First-principles data

Compound, Space group, Case, Functional, Remark, Binding energy Eb of the defect pair (negative for attraction) [eV]
Y3MnAlPS6, P1, close pair, MACE-MPA-0 (machine-learned potential), not the ground state, 0.669
monoclinic Nb7B6S, C2, middle pair, HSE06, doubtful: it includes the strain energy of another functional's geometry, 0.361
monoclinic Ga2Al5GeSb8, C2, far pair, PET-OMAD-S+D3(BJ) (machine-learned potential), -, 0.180
triclinic Na3Fe3Se6H2O22, P1, close pair, HSE06, doubtful: it includes the strain energy of another functional's geometry, -0.184
monoclinic Mg7ReC12, C2/m, close pair, MS1, doubtful: it includes the strain energy of another functional's geometry, -0.994
Cs6Na2Pb7Sb, P1, far pair, PET-OMAD-S (machine-learned potential), -, 0.036
monoclinic In3Ga2AlGeSb5, C2, close pair, r2SCAN, -, 0.072
trigonal Ge3Bi12Si2Te19, P31m, far pair, rVV10, doubtful: the reference from which the result counts may be unsound, -0.363
triclinic Mg4B15Ge, P1, far pair, CHGNet 0.3.0 (machine-learned potential), "doubtful: the cells may differ in a second way, such as a distortion that only some of them made, so their differences needn't come from the stated change", -1.223
monoclinic Nb10LiGa7, Cm, far pair, MACE-MPA-0 (machine-learned potential), "doubtful: the cells may differ in a second way, such as a distortion that only some of them made, so their differences needn't come from the stated change", -0.743
Sr2TaNb4CO8, C2, far pair, r2SCAN, doubtful, 0.200
Ba4Te2PS7, P1, far pair, HSE06, doubtful: the reference from which the result counts may be unsound, -2.533